Calculations on Ca2Pd3PtSn4 [P-4m2, No. 115] with r2SCAN meta-GGA yield an Im ε_inter at ħω = 0.5 eV of 49, an Im ε_inter at ħω = 0.75 eV of 61, an Im ε_inter at ħω = 1 eV of 34, an Im ε_inter at ħω = 1.25 eV of 28, an Im ε_inter at ħω = 1.5 eV of 19 and an Im ε_inter at ħω = 2 eV of 8.8. With r2SCAN meta-GGA, we obtain for MgPt2 [Cmcm, No. 63] an Im ε_inter at ħω = 0.5 eV of 87, an Im ε_inter at ħω = 0.75 eV of 45, an Im ε_inter at ħω = 1 eV of 38, an Im ε_inter at ħω = 1.25 eV of 32, an Im ε_inter at ħω = 1.5 eV of 30 and an Im ε_inter at ħω = 2 eV of 25. With r2SCAN meta-GGA, we obtain for Ti6CN2 [P4_2/mnm, No. 136] an Im ε_inter at ħω = 0.5 eV of 30, an Im ε_inter at ħω = 0.75 eV of 24, an Im ε_inter at ħω = 1 eV of 23, an Im ε_inter at ħω = 1.25 eV of 21, an Im ε_inter at ħω = 1.5 eV of 19 and an Im ε_inter at ħω = 2 eV of 16. Calculations on YSc2AgC [P4/mmm, No. 123] with r2SCAN meta-GGA yield an Im ε_inter at ħω = 0.5 eV of 27, an Im ε_inter at ħω = 0.75 eV of 16, an Im ε_inter at ħω = 1 eV of 12, an Im ε_inter at ħω = 1.25 eV of 12, an Im ε_inter at ħω = 1.5 eV of 14 and an Im ε_inter at ħω = 2 eV of 15. With r2SCAN meta-GGA, we obtain for La2PdPtZn [P2_1/m, No. 11] an Im ε_inter at ħω = 0.5 eV of 84, an Im ε_inter at ħω = 0.75 eV of 52, an Im ε_inter at ħω = 1 eV of 37, an Im ε_inter at ħω = 1.25 eV of 26, an Im ε_inter at ħω = 1.5 eV of 19 and an Im ε_inter at ħω = 2 eV of 11. Calculations on Y3ScMg12 [P4/mmm, No. 123] with r2SCAN meta-GGA yield an Im ε_inter at ħω = 0.5 eV of 67, an Im ε_inter at ħω = 0.75 eV of 48, an Im ε_inter at ħω = 1 eV of 27, an Im ε_inter at ħω = 1.25 eV of 17, an Im ε_inter at ħω = 1.5 eV of 12 and an Im ε_inter at ħω = 2 eV of 9.9. With r2SCAN meta-GGA, we obtain for YSc2PdO [P4/mmm, No. 123] an Im ε_inter at ħω = 0.5 eV of 45, an Im ε_inter at ħω = 0.75 eV of 29, an Im ε_inter at ħω = 1 eV of 21, an Im ε_inter at ħω = 1.25 eV of 17, an Im ε_inter at ħω = 1.5 eV of 15 and an Im ε_inter at ħω = 2 eV of 13. With r2SCAN+rVV10, we obtain for AuSb3 [Cmmm] an Im ε_inter at ħω = 0.5 eV of 91, an Im ε_inter at ħω = 0.75 eV of 94, an Im ε_inter at ħω = 1 eV of 82, an Im ε_inter at ħω = 1.25 eV of 50, an Im ε_inter at ħω = 1.5 eV of 31 and an Im ε_inter at ħω = 2 eV of 13.